Computed values

compound; space group; system; method; result
Fe2Co3Pt4 intermetallic; C2/m, #12; (001) surface plane, 7.5 Å thin film; DFT (PBEsol); "density of states within about 0.2 eV of the Fermi level 1.114 states/eV per atom; spin polarisation near the Fermi level -58.26 %; largest spin moment on one atom 2.901 μB"
ZnGa2SiAs4; I-42m, #121; -; DFT (PBEsol); calculated band gap 0.76 eV
Te2As2S; R-3m, #166; -; DFT-LDA; lowest optical phonon at the zone centre (negative if imaginary) 54.52 cm⁻¹
RbAu2PSe4(010); I222, #23; 12.0 Å thin film; HISS; electron affinity 3.18 eV
TiMo3S7Se; Pm, #6; neutral vacancy on the S sublattice (site 3 of 7), simulation box of 24 atoms; r2SCAN+D3(BJ); density of states within about 0.4 eV of the Fermi level 0.209 states/eV per atom
Zn2HfO4; Pbam; (010) surface, 9.6 Å film; TASK; ionization potential 5.85 eV
IrBi2 intermetallic; C2/m, #12; (110) surface plane, 7.8 Å thin film; HSE06 hybrid DFT; work function 4.47 eV
yttrium palladium boride Y2Pd6B; Fm-3m, #225; neutral vacancy on the B sublattice, 36-atom supercell, referenced to the pure elements; PET-OMat-S (machine-learned potential); formation energy -0.31 eV
Pb3SnS2Se2(110); P4/mmm, #123; 11.9 Å thin film; DFT-LDA; electron affinity 3.53 eV
scandium indium bismuth nitride Sc4InBiN2; P-6m2, #187; -; HSE06 hybrid DFT; calculated band gap 0.00 eV
HfPd2Ag intermetallic; P4/mmm, #123; (110) surface plane, 9.6 Å thin film; r2SCAN+SOC; work function 4.40 eV
CdTiAlGa intermetallic; Pmm2, #25; -; DFT (PBEsol); volume 16.4 Å³ per atom